Simulation summary

r²SCAN+rVV10 run on Cs3SiTe3 (C2/m) finished: band centre from the valence band top (filled shells, Te 5p) = -1.16 eV
r2SCAN run on MgCdIn₄S₈ (R3m) finished: band centre from the valence band top (filled shells, S 3p) = -1.88 eV
r²SCAN+U+rVV10 run on Cs₃Pb₂CuCl₉ (C2/m) finished: band centre from the valence band top (filled shells, Cu 3d) = -3.73 eV, electrons per atom (filled shells, Cl 3p) = 5.6, band centre from the valence band top (filled shells, Cl 3p) = -2.28 eV
r2SCAN run on LaCuMg₂Se₄ (Cmcm) finished: band centre from the valence band top (filled shells, Se 4p) = -2.79 eV
r²SCAN+rVV10 run on Cs₂NaAcCl₆ (P2₁/c) finished: band centre from the valence band top (filled shells, Cl 3p) = -0.66 eV
r2SCAN run on TlPt₂Se₃ (P3̄m1) finished: band centre from the valence band top (filled shells, Se 4p) = -3.48 eV
r²SCAN+rVV10 run on Cs₂Li₂GeCl₆ (C2/m) finished: band centre from the valence band top (filled shells, Cl 3p) = -2.24 eV
r²SCAN+U+rVV10 run on TlSrMnBr₆ (P3̄) finished: band centre from the valence band top (filled shells, Br 4p) = -1.82 eV
r²SCAN+rVV10 run on BaIn₂P₂ (P2₁/m) finished: band centre from the valence band top (filled shells, P 3p) = -2.62 eV
r²SCAN+rVV10 run on RbGeSbBr₆ (P312) finished: band centre from the valence band top (filled shells, Sb 5s) = -7.43 eV, electrons per atom (filled shells, Sb 5p) = 2.1, electrons per atom (filled shells, Br 4p) = 5.4, band centre from the valence band top (filled shells, Br 4p) = -1.91 eV
r²SCAN+rVV10 run on Cs₂BiGaBr₆ (I4/m) finished: band centre from the valence band top (filled shells, Ga 4s) = -4.26 eV, electrons per atom (filled shells, Ga 4p) = 1.1, electrons per atom (filled shells, Br 4p) = 5.5, band centre from the valence band top (filled shells, Br 4p) = -3.50 eV
r²SCAN+rVV10 run on BaIn₆Br₈ (P3̄) finished: band centre from the valence band top (filled shells, Br 4p) = -2.75 eV
r²SCAN+rVV10 run on Rb₆InAs₃ (P2₁/m) finished: band centre from the valence band top (filled shells, As 4s) = -9.19 eV, electrons per atom (filled shells, As 4p) = 4.5, band centre from the valence band top (filled shells, As 4p) = -0.86 eV
r²SCAN+rVV10 run on Ba₃SnS₄ (Pm3̄m) finished: band centre from the valence band top (filled shells, S 3p) = -1.87 eV
r²SCAN+rVV10 run on LaZn₃Sb₃ (P6₃/mmc) finished: band centre from the valence band top (filled shells, Sb 5s) = -9.74 eV, electrons per atom (filled shells, Sb 5p) = 4.3, band centre from the valence band top (filled shells, Sb 5p) = -2.80 eV
r²SCAN+U run on RbSrNpCl6 (P-31c) finished: band centre from the valence band top (filled shells, Cl 3p) = -2.99 eV